Simulation summary

PBE0 gives Rb4Zn2PbSn (Amm2) a theoretical band gap of 1.39 eV.
r²SCAN predicts that a two-dimensional (2D) nanosheet of LiAlP2S6 (C2/c) (2 layers) has a theoretical band gap of 3.25 eV.
PBEsol gives the intermetallic Mg3Au4Zn (110) surface (P4/mmm) (9.2 Å film) a theoretical band gap of 0.00 eV.
HSEsol gives a slab cut parallel to the (010) plane of manganese rhodium germanide (Mn2Rh3Ge) (about 13 Å thick (on the ordered crystal's own axes), with Re for the outermost Mn) a theoretical band gap of 0.00 eV.
BEEF-vdW gives the (110) facet of calcium chromium oxide (Ca2Cr3O8) (C2/m) (15.3 Å film) a theoretical band gap of 0.00 eV.
HSE06 gives the intermetallic SrNiIn4 (110) surface (Cmcm) (12.9 Å film) a theoretical band gap of 0.00 eV.
HISS predicts that the BaYNO (110) surface (Pca21) (10.9 Å film) has a theoretical band gap of 2.04 eV.
PBEsol+DMFT predicts that FeTeO3F (P21/c) (remark: not the ground state) has a theoretical band gap of 4.43 eV.
HSE06 predicts that the Sn2Si3C2Ge3 (100) surface (I-4m2) (3.7 Å film) has a theoretical band gap of 0.00 eV.
SCAN+rVV10 gives the intermetallic Y3PdCu2 (110) surface (P4/mmm) (9.7 Å film) a theoretical band gap of 0.00 eV.
WC predicts that the (010) facet of gold gallium telluride (Au2GaTe3) (Cc) (19.7 Å film) has a theoretical band gap of 0.00 eV.
r2SCAN0 predicts that Sr2CaP2O8 (R-3m) has a theoretical band gap of 8.63 eV.
HSE06@PBE predicts that tin oxide (SnO2) (Fd-3m) has a theoretical band gap of 3.64 eV. In experiments on SnO2 (phase not stated), the band gap is 3.6 eV (bulk, approximate).
r²SCAN predicts that InYGa (P-62m) has a theoretical band gap of 0.00 eV.
LAK predicts that BaWO3 (Pm-3m) has a theoretical band gap of 0.00 eV.
HISS+SOC predicts that the (11-20) surface of Al2BPAs2 (P3m1) (3.7 Å film) has a theoretical band gap of 1.45 eV.
MS1 gives the intermetallic ScHfCo2 (110) surface (P4/mmm) (8.8 Å film) a theoretical band gap of 0.00 eV.
HSE06 predicts that the intermetallic Pd2Au4In3 (001) surface (C2/c) (10.2 Å film) has a theoretical band gap of 0.00 eV.
HISS gives a slab cut parallel to the (11-20) plane of intermetallic SrRh2Zn (about 11 Å thick (on the ordered crystal's own axes), with Co for the outermost Rh) a theoretical band gap of 0.00 eV.
HSE06 gives the (110) surface of SrAuBi (F-43m) (12.5 Å film) a theoretical band gap of 0.44 eV.
HSEsol predicts that the (100) surface of SrPdAuSn2 (P4/nmm) (7.0 Å film) has a theoretical band gap of 0.00 eV.
HSE06 predicts that intermetallic TiNbRu2 (P4/mmm) has a theoretical band gap of 0.00 eV.
PBEsol predicts that the (100) surface of YPdBi2 (P4/nmm) (4.6 Å film) has a theoretical band gap of 0.00 eV.
HSE03 gives copper silicide (Cu3Si) (Pm-3m) a theoretical band gap of 0.00 eV.
HSE06 predicts that a slab cut parallel to the (110) plane of indium phosphide (InP) (about 10 Å thick, with As for the outermost P) has a theoretical band gap of 1.51 eV.
HISS+SOC gives the intermetallic TiPt2Al (110) surface (P4/mmm) (8.0 Å film) a theoretical band gap of 0.00 eV.
PBEsol+DMFT predicts that niobium tungsten carbide (NbWC2) (Imm2) has a theoretical band gap of 0.00 eV.
HSE06 gives the intermetallic ZrW4Mo5 (101) surface (P4/mmm) (12.4 Å film) a theoretical band gap of 0.00 eV.
HSE06 gives the (010) surface of InAl2As3 (Pmn21) (12.4 Å film) a theoretical band gap of 1.62 eV.
HSE06 gives the (100) surface of MgCd4S3Te2 (I-4m2) (4.3 Å film) a theoretical band gap of 2.40 eV.
r2SCAN+SOC predicts that the (110) surface of HfZr4C5 (I4/mmm) (7.0 Å film) has a theoretical band gap of 0.00 eV.
r²SCAN predicts that magnesium copper indium sulfide (MgCu2In2S5) (Cm) has a theoretical band gap of 0.44 eV.